First-principles data

According to HSE06 hybrid DFT, H-decorated O vacancy near the interface of amorphous HfO2 on amorphous SiO2 (d_int = 2.0 Å (in a-HfO2, from interface #1)) (remark: one site in one model; a metastable level; the passivant doesn't stay bonded at the defect; a nearby site is lower; a lower state of another sort isn't counted; this method missed its lab check) has a transition level above valence band of amorphous HfO2 (+2/+1) of 1.05 eV.